Simulation summary

When Ru₃Ti₂Nb (P4/mmm) (in the ZrTi₂Ru₃ lattice) is calculated with DFT-r2SCAN, the mean NN distance is 2.701 Å and the average nearest-neighbor distance at the 14-coordinate Nb site is 2.924 Å.
We ran DFT-PBEsol on Ag2BC2 (I4/mmm) (on the lattice of Mg2BC2) and found that its mean NN distance is 1.784 Å and its average nearest-neighbor distance at the 5-coordinate Ag site is 2.309 Å.
When B5N3PAs (Imm2) (+2.25% shear strain between [001] and [100]) is calculated with DFT-HSE06, the mean NN distance is 1.707 Å, the smallest first-neighbour distance of phosphorus is 1.844 Å and the longest P–X distance (X = first-shell neighbor) is 1.892 Å.
When BaCaF4 (I41/amd) (on the lattice of SrCaF4) is calculated with DFT-HSE06, the mean NN distance is 2.383 Å and the average nearest-neighbor distance at the 8-coordinate Ba site is 2.543 Å.
When CdIn2SnN4 (I-42m) (on the lattice of CdIn2GeN4) is calculated with DFT-r2SCAN, the mean NN distance is 2.064 Å and the average nearest-neighbor distance at the 4-coordinate Sn site is 2.020 Å.
When VTlF₆ (R3̄m) (in the TlTaF₆ lattice) is calculated with DFT-HSE06, the mean NN distance is 1.944 Å and the average nearest-neighbor distance at the 6-coordinate V site is 1.772 Å.
We ran DFT-r2SCAN on Ti₂WTaC₄ (P3m1) (in the TaWMo₂C₄ lattice) and found that its mean NN distance is 2.190 Å and its average nearest-neighbor distance at the 6-coordinate Ti site is 2.208 Å.
We ran r2SCAN+D3(BJ) on HfZrSnS6 (Cm) (+2% biaxial strain in the (001) plane, other dimensions held) and found that its mean NN distance is 2.544 Å, its smallest first-neighbour distance of zirconium is 2.538 Å and its longest Zr–X distance (X = first-shell neighbor) is 2.678 Å.
When MgTeO₄ (I4̄) (in the MgSeO₄ lattice) is calculated with DFT-HSE06, the mean NN distance is 1.819 Å and the average nearest-neighbor distance at the 4-coordinate Te site is 1.798 Å.
We ran DFT-r2SCAN on AlInCuLiTe₄ (I4̄) (+3% strain along [110], no Poisson relaxation) and found that its mean NN distance is 2.674 Å, its smallest first-neighbour distance of copper is 2.618 Å and its longest Cu–X distance (X = first-shell neighbor) is 2.655 Å.
We ran DFT-PBEsol on V₂MgO₆ (C2/m) (-3.6% strain along [100], no Poisson relaxation) (remark: doubtful: a label or description may not fit the structure that was computed) and found that its mean NN distance is 1.730 Å, its smallest first-neighbour distance of magnesium is 2.002 Å and its longest Mg–X distance (X = first-shell neighbor) is 2.185 Å.
We ran DFT-r2SCAN on Ca2SnF8 (C2/m) (+1.5% shear strain between [010] and [001]) and found that its mean NN distance is 2.065 Å, its smallest first-neighbour distance of tin is 1.936 Å and its longest Sn–X distance (X = first-shell neighbor) is 1.992 Å.